{"compound": "Si-terminated tetragonal MoSi2(112) surface with one Si atom at 2.5 Å depth replaced by Rh", "method": "rev-vdW-DF2", "height of Rh relative to the top atomic plane of the clean surface [Å]": -2.22, "distance of Rh from the ideal lattice position [Å]": 0.32, "Rh–Si NN distance [Å]": 2.42, "Rh–Mo NN distance [Å]": 2.57, "net Bader charge of Rh [e]": -0.76, "Δr_max (host atoms) [Å]": 0.33}
{"compound": "Rh in place of one Si atom 6.1 Å below the Si-terminated CoSi2(111) surface", "method": "rev-vdW-DF2", "height of Rh relative to the top atomic plane of the clean surface [Å]": -6.06, "distance of Rh from the ideal lattice position [Å]": 0.03, "Rh–Co NN distance [Å]": 2.35, "Rh–Si NN distance [Å]": 2.67, "net Bader charge of Rh [e]": -0.32, "Δr_max (host atoms) [Å]": 0.09}